Simulation summary

Crystal, Symmetry, System, Method, Remark, e²qQ/h for ²⁵Mg [MHz], net unpaired spin inside the atomic Voronoi polyhedron [electrons]
MgO, Fm-3m, "Sc on Mg's site next to interstitial H, charge +1, spin 1/2, about C3v symmetry, nucleus: Mg with 6 O at 2.08 to 2.11 Å, 3.38 Å from the atom with the most spin, mean of 3 alike", DD-PBE0 on HSE06 geometries, this charge is never the stable one, -1.00, 0.002
4H-silicon carbide, -, "Mg_{Si}–B_{C} complex, 4H polytype, charge -2, spin 1/2, on the quasi-cubic site of C and the quasi-cubic site of Si, about C3v symmetry, nucleus: Mg with 3 C at 2.07 Å and 1 B at 2.21 Å, part of the defect, 2.21 Å from the atom with the most spin", DD-PBE0 on HSE06 geometries, -, 15.3, 0.108